DFT results

1. AuCu3-type USn$_{3}$: DFT-r2SCAN U–Sn nearest-neighbor distance 3.30 angstrom
2. Sr$_{2}$BiAmO$_{6}$ (#14): DFT-r2SCAN absolute value of the nuclear quadrupole coupling constant of bismuth 48.1 MHz, highest pure quadrupole resonance frequency of bismuth 7.72 MHz